Simulation summary

When orthorhombic NbCoGe(001) surface [Pnma, orthorhombic] (3.5 Å film) is calculated with r²SCAN, the surface formation energy is 2.39 J/m^2.